First-principles data

HISS run on orthorhombic trivanadium heptoxide in Pmmn, neutral vanadium vacancy (8-fold site), cell size N_atoms = 40 finished: theoretical widest gap near the Fermi level = 3.644 eV, theoretical gap between filled and empty levels = 3.644 eV, net spin moment of the cell = 1 μB, largest spin moment on one atom = 0.862 μB
r2SCAN run on rhombohedral Ba4N2HBr(11-20) in R-3m, slab thickness = 4.0 Å finished: distance between the film's outermost nuclei = 2.612 Å, shortest distance between two atoms = 2.471 Å
r2SCAN run on hexagonal ZnBaSi(11-20) in P6_3/mmc, slab thickness = 6.4 Å finished: theoretical band gap = 0.00 eV
MACE-MPA-0 (machine-learned potential) run on trigonal Al9Cu2Pt4 in P3m1, neutral platinum vacancy (site 1 of 4), 45-site supercell, all Δμ = 0 relative to the elemental phases finished: formation energy = 3.11 eV
r2SCAN run on tetragonal ZnCoHfSc(110) in P4mm, slab thickness = 4.5 Å finished: magnetic moment = 0.01 μB per atom
r²SCAN+SOC run on cubic TaZrK2O6 in Fm-3m, neutral nitrogen in an interstitial position, cell size N_atoms = 30 finished: density of states within about 0.4 eV of the Fermi level = 0.086 states/eV per atom
MS-PBEl run on monoclinic PZO(110) in P2_1/c, slab thickness = 8.7 Å finished: ionization energy = 4.86 eV
LDA run on orthorhombic magnesium orthosilicate in Cmc2_1, iridium-for-magnesium substitution (4-fold site), 1 out of 12 (remark: doubtful: it includes the strain energy of another functional's geometry) finished: substitution energy = 7.67 eV
HSE06 run on monoclinic BiIn2SbS4 in P2/m finished: density of states within about 0.4 eV of the Fermi level = 0.138 states/eV per atom
r2SCAN run on monoclinic AgPd8Fe2 in C2/m finished: theoretical band gap = 0.00 eV
rMS-RPBEl run on orthorhombic Sc3Se in Pnma finished: density of states within about 0.4 eV of the Fermi level = 0.940 states/eV per atom
r2SCAN run on trigonal HgPdLa in P31m, neutral mercury vacancy, cell size N_atoms = 27 finished: density of states within about 0.4 eV of the Fermi level = 0.683 states/eV per atom